Task: estimate the DFT-PBEsol result for silver(II) sulfate in P$\bar{1}$, triclinic (under biaxial strain of +3% in the (010) plane).
Answer: mean atomic volume 14.5 Å3/atom

Q: What does DFT-PBEsol give for NiRh in P4/mmm, tetragonal?
A: The bulk elastic modulus is 262 GPa.